First-principles data

AgGe₂LaRu₂ (space group P4mm, no. 99) by rev-vdW-DF2 → volume 19.4 Å3/atom